Calculated properties

Q: What does r2SCAN+rVV10 give for monoclinic Pt6Si5(001) on hexagonal SrTa4O11(11-20)?
A: The shortest nearest-neighbour distance across the interface is 1.63 Å and the dipole-induced potential shift at the interface is 0.09 eV.

Task: estimate the r2SCAN+rVV10 result for cubic RhSi(110) on orthorhombic LaYO3(100).
Answer: shortest nearest-neighbour distance across the interface 1.69 Å and dipole-induced potential shift at the interface 2.51 eV

Q: What does r2SCAN+rVV10 give for cubic SrTl(111) on rhombohedral CrCl3(0001)?
A: The shortest nearest-neighbour distance across the interface is 2.84 Å and the dipole-induced potential shift at the interface is -2.89 eV.

Task: estimate the r2SCAN+rVV10 result for hexagonal MoC(10-11) on tetragonal BiOF(001).
Answer: shortest nearest-neighbour distance across the interface 2.20 Å and dipole-induced potential shift at the interface 0.65 eV

Q: What does r2SCAN+rVV10 give for cubic TbAs(100) on monoclinic ZrS3(001)?
A: The shortest nearest-neighbour distance across the interface is 3.08 Å and the dipole-induced potential shift at the interface is -0.77 eV.

Q: What does r2SCAN+rVV10 give for P4/mmm CoPt(100) on Fm-3m CeO2(110)?
A: The shortest nearest-neighbour distance across the interface is 1.88 Å and the dipole-induced potential shift at the interface is 1.17 eV.

Q: What does r2SCAN+rVV10 give for cubic Pt(100) on tetragonal KN3(112)?
A: The shortest nearest-neighbour distance across the interface is 2.10 Å and the dipole-induced potential shift at the interface is 2.85 eV.

Q: What does r2SCAN+rVV10 give for hexagonal MoN(11-20) on orthorhombic Ag2SO4(001)?
A: The shortest nearest-neighbour distance across the interface is 2.16 Å and the dipole-induced potential shift at the interface is -0.63 eV.

Task: estimate the r2SCAN+rVV10 result for orthorhombic Cr3C2(100) on rhombohedral InSe(0001).
Answer: shortest nearest-neighbour distance across the interface 2.31 Å and dipole-induced potential shift at the interface -0.54 eV

Q: What does r2SCAN+rVV10 give for orthorhombic ZrGe(001) on orthorhombic YCuS2(101)?
A: The shortest nearest-neighbour distance across the interface is 2.27 Å and the dipole-induced potential shift at the interface is -0.57 eV.

Q: What does r2SCAN+rVV10 give for orthorhombic WTe2(001) on cubic GaN(110)?
A: The shortest nearest-neighbour distance across the interface is 2.99 Å and the dipole-induced potential shift at the interface is -0.59 eV.

Task: estimate the r2SCAN+rVV10 result for tetragonal NbRu(101) on cubic ZnS(110).
Answer: shortest nearest-neighbour distance across the interface 2.41 Å and dipole-induced potential shift at the interface 0.16 eV

Task: estimate the r2SCAN+rVV10 result for orthorhombic TaNi3(010) on cubic CuI(110).
Answer: shortest nearest-neighbour distance across the interface 2.35 Å and dipole-induced potential shift at the interface 0.44 eV

Task: estimate the r2SCAN+rVV10 result for cubic LuPd(100) on tetragonal GeO2(100).
Answer: shortest nearest-neighbour distance across the interface 2.15 Å and dipole-induced potential shift at the interface -1.69 eV

Q: What does r2SCAN+rVV10 give for P4/mmm MnIr(110) on C2/c GdNbO4(010)?
A: The shortest nearest-neighbour distance across the interface is 1.98 Å and the dipole-induced potential shift at the interface is 0.96 eV.

Q: What does r2SCAN+rVV10 give for cubic Au(100) on tetragonal PdS(001)?
A: The shortest nearest-neighbour distance across the interface is 2.48 Å and the dipole-induced potential shift at the interface is -0.14 eV.